First-principles data

Q: What does HSE06 hybrid DFT give for zinc on the gallium site next to gallium on the zinc site in InGaZnO₄ (P2/m) (ordered cation arrangement, net magnetization 1 μB (q = +1), 0 μB (q = 0), local-minimum rather than ground-state structure for q = 0) (remark: such energies were too low in their lab check)?
A: The vertical luminescence energy for conduction-band electron capture, initial defect charge +1 is 1.70 eV and the vertical hole photoionization energy of the defect in charge state +1 is 1.32 eV.

Q: What does r2SCAN meta-GGA give for an O atom (bonded to 4 In; to 3 In without the defect; 2.83 Å from the defect) at interstitial H (charge -1; as a hydroxyl; nearest metals Zn at 2.5 Å, In at 2.6 Å, In at 2.6 Å, In at 2.7 Å and In at 3.1 Å) in a-InZnO (In:Zn = 5:1) (remark: not checked against measurements; a learned potential made the glass; it may ionize in a larger cell; metals trap two of the electrons, and in HSE06 such forms are almost never as stable as charge +1; includes a lasting rearrangement of the glass; without the cell's charged background, about 0.2 eV higher per unit of positive charge; with the core hole its sign may differ)?
A: The initial-state O 1s core-level binding energy shift relative to the O average in the defect-free film is 0.02 eV and the defect-induced initial-state shift in the O 1s binding energy of the same atom is -0.12 eV.

Task: estimate the r2SCAN meta-GGA result for substitutional Ni on the Rh site at the Σ3 (112)[11̄0] symmetric tilt grain boundary of CsCl-type RhAl (solute at the most compressed Rh site of the GB, 1 atom per 0.87 nm²) (remark: not checked against measurements).
Answer: solute binding energy relative to a substitutional site in bulk RhAl, negative if bound -0.05 eV

Task: estimate the HSE06 hybrid DFT result for nitrogen on a lattice site next to magnesium on a lattice site in C (Fd3̄m) (charge +1, spin 1, about C3v symmetry, nucleus: C with 4 C at 1.52 to 1.55 Å, 2.31 Å from the atom with the most spin, mean of 3 alike).
Answer: isotropic HFCC for ¹³C 12.6 MHz, dipolar part of the ¹³C hyperfine interaction, (A∥ − A_iso)/2 2.51 MHz, net spin within the atom's Voronoi cell 0.036 electrons, l = 0 projected spin population in the atom's PAW sphere 0.004 electrons and local p-channel spin population (PAW-sphere projection) 0.024 electrons

Q: What does LAK on r²SCAN geometries give for a Ga atom (bonded to 4 O; 3.93 Å from the defect) at interstitial H (charge -1; as H on metal; nearest metals Zn at 1.7 Å, In at 1.9 Å, Zn at 2.5 Å, Ga at 2.9 Å and In at 3.2 Å) in amorphous oxide with a metal composition of In:Ga:Zn = 5:1:3 (remark: such values missed their lab check; a learned potential made the glass; usually not the lowest form at this charge)?
A: The ⁷¹Ga quadrupole coupling constant (C_Q) is 20.7 MHz.

Task: estimate the PBEsol on r²SCAN geometries result for a substitutional yttrium impurity at the tantalum site in Ta₅N₆ (P6₃/mcm) (energetically preferred site among the inequivalent ones) (remark: not checked against measurements).
Answer: solution energy of Y relative to bulk Y and bulk Ta -1.09 eV

Task: estimate the DFT (PBEsol) result for the band of the Si-O stretch of OH bonded to Si (mixed with the bend of OH bonded to Si; motion of the slab's own bonds; 5 modes per cell) at the reacting site before the step O-SiMe3* + HfCl4 → O-HfCl3* + SiMe3Cl (earlier: SiMe3(NMe2) binds at O-H and loses NMe2 as HNMe2) on (101) surface of α-cristobalite SiO₂ with 4.9 Q³ silanols/nm² (A_cell = 1.6 nm²).
Answer: average length of the stretching bonds 1.640 Å

Q: What does rev-vdW-DF2 give for adsorbed CH₃NH₂ on Al/Ru-terminated RuAl(110) (remark: this method missed its lab check)?
A: The chemisorption or physisorption energy (negative if bound) is -1.24 eV and the formation energy relative to CH₄(g), NH₃(g) and H₂(g) is -0.20 eV.

Task: estimate the r²SCAN+rVV10//rev-vdW-DF2 result for the step 1,3-cyclohexadiene* → cyclo[CH₂CHCHCHCHCH]* + H* on Mo(110) bearing a precoverage of 2.7 CH₂CHCH₂ per nm² (1.12 nm² cell, chd: 1,3-cyclohexadiene) (remark: the same calculation in rev-vdW-DF2 missed its lab check on clean surfaces' barriers; the layer rearranges into a higher form than its reference, and a lower one may exist).
Answer: activation energy from the adsorbed reactant 0.13 eV and ΔE_TS relative to the clean surface (gas-phase reference for both) 0.92 eV

Q: What does HSE06 hybrid DFT give for a substitutional aluminum impurity at the zinc site next to a substitutional silver impurity at the zinc site in cubic ZnS (most favourable atomic arrangement for each defect charge) (remark: not checked against measurements)?
A: The (+1/0) charge transition level above the VBM at -1.5% hydrostatic volume change is 0.235 eV, the (+1/0) charge transition level above the VBM at +1.5% hydrostatic volume change is 0.251 eV, the thermodynamic transition level +1/0 above the valence band edge for -2% biaxial strain on (001), in the most stable defect orientation is 0.230 eV, the thermodynamic transition level +1/0 above the valence band edge for +2% biaxial strain on (001), in the most stable defect orientation is 0.236 eV, the ε(+1/0) − E_VBM for the lowest-energy orientation under [110] uniaxial stress at -1% strain is 0.228 eV and the ε(+1/0) − E_VBM for the lowest-energy orientation under [110] uniaxial stress at +1% strain is 0.245 eV.

Task: estimate the LAK on r²SCAN geometries result for a Ga atom (bonded to 4 O; 4.00 Å from the defect) at interstitial H (charge -1; as H on metal; nearest metals Ga at 1.5 Å, In at 2.7 Å, Ga at 2.8 Å, Ga at 3.5 Å and Ga at 3.6 Å) in a-InGaO (In:Ga = 1:2) (remark: such values missed their lab check; a learned potential made the glass; usually not the lowest form at this charge; includes a lasting rearrangement of the glass; the sign means little, as η is near 1).
Answer: ⁷¹Ga quadrupole coupling constant (C_Q) -21.3 MHz

Q: What does ωB97M-V/SMD//B3LYP-D4 with no outer waters give for the aqueous conversion of [Sn(C2H3O2)(OH)(H2O)] (distorted trigonal pyramidal, singlet, ligand bound by 1 carboxyl O) to [Sn(C2H3O2)(OH)] (trigonal pyramidal, singlet, ligand bound by 2 carboxyl O) (balanced by liquid water; ligand, in any protonation state: acetate) (remark: not checked against measurements)?
A: The ΔG°(25 °C) is 1.1 kJ/mol.

Q: What does LAK with a full core hole on r²SCAN geometries give for an O atom (neighbours Ga at 1.85 Å (which has 4 O), Zn at 1.86 Å (4 O), In at 2.06 Å (5 O); 2.32 Å from the defect) at an O vacancy (charge +2; the missing O was bonded to 1 In, 2 Ga and 1 Zn; nearest metals In at 2.3 Å, Zn at 2.4 Å, Ga at 2.6 Å, Ga at 2.7 Å and Ga at 3.1 Å) in amorphous oxide with a metal composition of In:Ga:Zn = 3:2:1 (1 eV broadening applied, energy calibrant: measured ZnO peak) (remark: not checked against measurements; a learned potential made the glass)?
A: The peak absorption cross section at the oxygen K edge (1st peak out of 2) is 0.96 Mb and the O K-edge XANES peak height (absolute cross section, 2nd of 2 peaks) is 0.95 Mb.

Task: estimate the PBEsol ΔSCF on HSE06 geometries result for an O atom (bonded to 2 Si at 1.63 to 1.64 Å with an angle of 135°; 2.8 Å from the defect's centre; 4.4 Å into the amorphous Si4O5N2 from the other interface) at an O vacancy (charge 0; 4.2 Å into the amorphous Si4O5N2 from the interface) in a stack of Si₄O₅N₂/Si(001) (remark: atoms' shifts narrowly missed their lab check; one small model of the interface).
Answer: O 1s binding energy shift with respect to the same atom without the defect 0.04 eV, initial-state part of the defect-induced O 1s BE shift (same atom, with vs. without the defect) 0.13 eV and ΔE_B^final(O 1s), screening term only, vs. the same atom without the defect -0.09 eV

Task: estimate the PBEsol on HSE06 geometries result for a substitutional indium impurity at the hafnium site in HfO₂ (Pca2₁) (charge +1, spin 1, about C1 symmetry, nucleus: O with 2 Hf at 2.12 to 2.18 Å, 1 In at 2.33 Å and 1 O at 2.42 Å, with the most spin) (remark: a lower, rearranged state exists; the electron may be partly the host's own).
Answer: ¹⁷O isotropic hyperfine coupling constant -11.1 MHz, axial component of the ¹⁷O hyperfine tensor, (A∥ − A_iso)/2 -37.0 MHz, ¹⁷O C_Q -7.11 MHz and net spin within the atom's Voronoi cell 0.498 electrons

Q: What does HSE06 on r²SCAN geometries give for a Zn atom (bonded to 4 O; to 5 O without the defect; 2.84 Å from the defect) at interstitial H (charge -1; as H on metal; nearest metals Zn at 1.7 Å, In at 1.9 Å, Zn at 2.8 Å, Zn at 3.0 Å and Zn at 3.4 Å) in amorphous In-Zn oxide (In:Zn = 2:1) (remark: such values missed their lab check; a learned potential made the glass; usually not the lowest form at this charge; includes a lasting rearrangement of the glass; the sign means little, as η is near 1)?
A: The C_Q(⁶⁷Zn) is 25.1 MHz.

Q: What does DFT (PBEsol) give for diffusion of the pair of substitutional Cu and a vacancy on Ta sites along the (0001) twin boundary in WC-type TaN (remark: not checked against measurements)?
A: The migration barrier along [112̄0] is 3.07 eV and the migration barrier along [1̄100] is 3.07 eV.

Q: What does CCSD(T)//ωB97X-D3(BJ) give for the ligand redistribution TaH₃Br₂(g) + AlH₃(g) → TaH₄Br(g) + AlH₂Br(g) (remark: not checked against measurements)?
A: The ΔH of reaction at 298 K is 53.9 kJ/mol.

Task: estimate the RPBE//rev-vdW-DF2 result for CH₃C(CH₂)CH₂* on Al-terminated NiAl(100) (remark: the same calculation in rev-vdW-DF2 missed its lab check).
Answer: formation energy ΔE_f with respect to gaseous CH₄ and H₂ 3.14 eV

Task: estimate the RPBE//rev-vdW-DF2 result for the reaction Co(cyclo[C(CHCH3)CHCHCHCH])(EtCp)* → Co(EtCp)* + cyclo[C(CHCH3)CHCHCHCH]* on Si-terminated CoSi2(111) precovered with 16.1 Si per nm² (lateral cell area: 1.49 nm²) (remark: this method puts whole depositions too far uphill).
Answer: Δ_rE for separately adsorbed species -0.92 eV

Task: estimate the r2SCAN meta-GGA result for a substitutional lanthanum impurity at the aluminum site next to a substitutional germanium impurity at the aluminum site in sapphire (Al₂O₃) (most favourable atomic arrangement for each defect charge) (remark: not checked against measurements).
Answer: relaxation volume (charge state +2, electron reservoir at the VBM) 20.1 Å3 and relaxation volume at charge +2, Fermi level at the bottom of the conduction band 36.0 Å3

Q: What does PBEsol on rescaled r²SCAN geometries give for an argon interstitial defect in IrO₂ (P4₂/mnm) (in a 1 bar argon atmosphere, barring compound formation) (remark: not checked against measurements)?
A: The common logarithm of the equilibrium Ar-to-host atom ratio in solid solution at 100 °C is -124.7, the common logarithm of the equilibrium Ar-to-host atom ratio in solid solution at 400 °C is -72.4 and the common logarithm of the equilibrium Ar-to-host atom ratio in solid solution at 800 °C is -48.2.

Task: estimate the r2SCAN meta-GGA result for Co diffusion along the Ir(111)/Ti-terminated TiN(111) coincidence interface (16:13 heterointerface supercell, azimuthal angle 13.9°, misfit strain of 0.8% and 0.8% accommodated in TiN) (remark: this method missed its lab check; an idealized interface).
Answer: energy difference between substitutional Co and the most stable state of Co there 0.00 eV and energy of the Co–vacancy complex on Ir sites above the most stable Co configuration there 1.31 eV

Task: estimate the HISS result for an O vacancy near the interface of orthorhombic Hf0.5Zr0.5O2(100) on amorphous Al2O3 (5.9 Å into the orthorhombic Hf0.5Zr0.5O2 from interface 1, total charge 0, reaction: among the atoms of the O vacancy + H2, a step that breaks Zr-H and Hf-H and forms Hf-H) (remark: one path at one site in one model; a more direct path may be much lower; the start was held apart, and is no minimum; a doubtful saddle; no saddle lies above both ends; not checked against measurements).
Answer: forward activation energy 0.00 eV